formula	symmetry	system	theory	result
BeZnSn2Sb4	I-4	-	PBEsol, harmonic	lowest Γ-point optical phonon frequency (PBEsol, negative if imaginary) 49 cm⁻¹; highest Γ-point phonon frequency without LO-TO splitting (PBEsol) 477 cm⁻¹; min ω_ph(q) over cell-doubling q (PBEsol, < 0 if imaginary) 37 cm⁻¹; PBEsol minimum phonon frequency ω_min (negative if imaginary, otherwise set to 0) 0 cm⁻¹; top of the phonon spectrum calculated with PBEsol 481 cm⁻¹; average phonon frequency (PBEsol) 162 cm⁻¹
HfTiOs2	P4/mmm	-	PBEsol, harmonic	lowest Γ-point optical phonon frequency (PBEsol, negative if imaginary) 133 cm⁻¹; highest Γ-point phonon frequency without LO-TO splitting (PBEsol) 345 cm⁻¹; min ω_ph(q) over cell-doubling q (PBEsol, < 0 if imaginary) 63 cm⁻¹; PBEsol minimum phonon frequency ω_min (negative if imaginary, otherwise set to 0) 0 cm⁻¹; highest phonon frequency calculated with PBEsol 345 cm⁻¹; average phonon frequency (PBEsol) 176 cm⁻¹
KSm(CO3)2	R-3	-	PBEsol, harmonic	lowest Γ-point optical phonon frequency (PBEsol, negative if imaginary) 65 cm⁻¹; highest Γ-point phonon frequency without LO-TO splitting (PBEsol) 1420 cm⁻¹; min ω_ph(q) over cell-doubling q (PBEsol, < 0 if imaginary) -12 cm⁻¹; highest phonon frequency calculated with PBEsol 1544 cm⁻¹
CsCuZnS2	I-4m2	element: Cu	PBEsol, harmonic	lowest Γ-point optical phonon frequency (PBEsol, negative if imaginary) 58 cm⁻¹; highest Γ-point phonon frequency without LO-TO splitting (PBEsol) 292 cm⁻¹; min ω_ph(q) over cell-doubling q (PBEsol, < 0 if imaginary) 39 cm⁻¹; PBEsol minimum phonon frequency ω_min (negative if imaginary, otherwise set to 0) 0 cm⁻¹; highest phonon frequency calculated with PBEsol 293 cm⁻¹; average phonon frequency (PBEsol) 148 cm⁻¹
Pt2HgTe	P-6m2	element: Te	PBEsol, harmonic	lowest Γ-point optical phonon frequency (PBEsol, negative if imaginary) 88 cm⁻¹; highest Γ-point phonon frequency without LO-TO splitting (PBEsol) 172 cm⁻¹; min ω_ph(q) over cell-doubling q (PBEsol, < 0 if imaginary) 31 cm⁻¹; PBEsol minimum phonon frequency ω_min (negative if imaginary, otherwise set to 0) 0 cm⁻¹; highest phonon frequency calculated with PBEsol 187 cm⁻¹; average phonon frequency (PBEsol) 101 cm⁻¹
GeOsS	Pmn21	-	PBEsol, harmonic	lowest Γ-point optical phonon frequency (PBEsol, negative if imaginary) 112 cm⁻¹; highest Γ-point phonon frequency without LO-TO splitting (PBEsol) 455 cm⁻¹; min ω_ph(q) over cell-doubling q (PBEsol, < 0 if imaginary) 77 cm⁻¹; PBEsol minimum phonon frequency ω_min (negative if imaginary, otherwise set to 0) 0 cm⁻¹; highest phonon frequency calculated with PBEsol 461 cm⁻¹; average phonon frequency (PBEsol) 241 cm⁻¹
SrRhPb3	I4mm	element: Sr	PBEsol, harmonic	lowest Γ-point optical phonon frequency (PBEsol, negative if imaginary) 42 cm⁻¹; highest Γ-point phonon frequency without LO-TO splitting (PBEsol) 187 cm⁻¹; min ω_ph(q) over cell-doubling q (PBEsol, < 0 if imaginary) 16 cm⁻¹; PBEsol minimum phonon frequency ω_min (negative if imaginary, otherwise set to 0) 0 cm⁻¹; highest phonon frequency calculated with PBEsol 195 cm⁻¹; average phonon frequency (PBEsol) 89 cm⁻¹
BaPtBi	P-6m2	-	PBEsol, harmonic	lowest Γ-point optical phonon frequency (PBEsol, negative if imaginary) 55 cm⁻¹; highest Γ-point phonon frequency without LO-TO splitting (PBEsol) 144 cm⁻¹; min ω_ph(q) over cell-doubling q (PBEsol, < 0 if imaginary) 17 cm⁻¹; highest phonon frequency calculated with PBEsol 148 cm⁻¹
CsAc2CuSe3S	Cmcm	element: Cu	PBEsol, harmonic	lowest Γ-point optical phonon frequency (PBEsol, negative if imaginary) 32 cm⁻¹; highest Γ-point phonon frequency without LO-TO splitting (PBEsol) 310 cm⁻¹; min ω_ph(q) over cell-doubling q (PBEsol, < 0 if imaginary) 19 cm⁻¹; PBEsol minimum phonon frequency ω_min (negative if imaginary, otherwise set to 0) 0 cm⁻¹; highest phonon frequency calculated with PBEsol 314 cm⁻¹; average phonon frequency (PBEsol) 113 cm⁻¹
Mg4In4Sn	I4/mmm	-	PBEsol, harmonic	lowest Γ-point optical phonon frequency (PBEsol, negative if imaginary) 14 cm⁻¹; highest Γ-point phonon frequency without LO-TO splitting (PBEsol) 197 cm⁻¹; min ω_ph(q) over cell-doubling q (PBEsol, < 0 if imaginary) -2 cm⁻¹; highest phonon frequency calculated with PBEsol 218 cm⁻¹
PtSe2	Fd-3m	-	PBEsol, harmonic	lowest Γ-point optical phonon frequency (PBEsol, negative if imaginary) 68 cm⁻¹; highest Γ-point phonon frequency without LO-TO splitting (PBEsol) 225 cm⁻¹; min ω_ph(q) over cell-doubling q (PBEsol, < 0 if imaginary) 30 cm⁻¹; PBEsol minimum phonon frequency ω_min (negative if imaginary, otherwise set to 0) 0 cm⁻¹; highest phonon frequency calculated with PBEsol 227 cm⁻¹; average phonon frequency (PBEsol) 164 cm⁻¹
ZnSnAs2	P-4m2	element: Sn	PBEsol, harmonic	lowest Γ-point optical phonon frequency (PBEsol, negative if imaginary) 57 cm⁻¹; highest Γ-point phonon frequency without LO-TO splitting (PBEsol) 237 cm⁻¹; min ω_ph(q) over cell-doubling q (PBEsol, < 0 if imaginary) 44 cm⁻¹; PBEsol minimum phonon frequency ω_min (negative if imaginary, otherwise set to 0) 0 cm⁻¹; highest phonon frequency calculated with PBEsol 244 cm⁻¹; average phonon frequency (PBEsol) 154 cm⁻¹
Li2TiWO6	R3	-	PBEsol, harmonic	lowest Γ-point optical phonon frequency (PBEsol, negative if imaginary) 152 cm⁻¹; highest Γ-point phonon frequency without LO-TO splitting (PBEsol) 903 cm⁻¹; min ω_ph(q) over cell-doubling q (PBEsol, < 0 if imaginary) 91 cm⁻¹; PBEsol minimum phonon frequency ω_min (negative if imaginary, otherwise set to 0) 0 cm⁻¹; highest phonon frequency calculated with PBEsol 906 cm⁻¹; average phonon frequency (PBEsol) 379 cm⁻¹
K2LiS	P4/nmm	-	PBEsol, harmonic	lowest Γ-point optical phonon frequency (PBEsol, negative if imaginary) -26 cm⁻¹; highest Γ-point phonon frequency without LO-TO splitting (PBEsol) 405 cm⁻¹; min ω_ph(q) over cell-doubling q (PBEsol, < 0 if imaginary) -16 cm⁻¹; PBEsol minimum phonon frequency ω_min (negative if imaginary, otherwise set to 0) -26 cm⁻¹; highest phonon frequency calculated with PBEsol 405 cm⁻¹
NaCuSe	P4/nmm	element: Cu	PBEsol, harmonic	lowest Γ-point optical phonon frequency (PBEsol, negative if imaginary) 49 cm⁻¹; highest Γ-point phonon frequency without LO-TO splitting (PBEsol) 188 cm⁻¹; min ω_ph(q) over cell-doubling q (PBEsol, < 0 if imaginary) 31 cm⁻¹; PBEsol minimum phonon frequency ω_min (negative if imaginary, otherwise set to 0) 0 cm⁻¹; highest phonon frequency calculated with PBEsol 205 cm⁻¹; average phonon frequency (PBEsol) 128 cm⁻¹
Rb2KTlCl4	R3m	-	PBEsol, harmonic	lowest Γ-point optical phonon frequency (PBEsol, negative if imaginary) 40 cm⁻¹; highest Γ-point phonon frequency without LO-TO splitting (PBEsol) 144 cm⁻¹; min ω_ph(q) over cell-doubling q (PBEsol, < 0 if imaginary) 25 cm⁻¹; PBEsol minimum phonon frequency ω_min (negative if imaginary, otherwise set to 0) 0 cm⁻¹; highest phonon frequency calculated with PBEsol 180 cm⁻¹; average phonon frequency (PBEsol) 90 cm⁻¹